compound	space group	functional	computed widest gap near the Fermi level [eV]	computed gap between filled and empty levels [eV]
BeZn3Te4	I-42m	PBEsol	1.774	1.774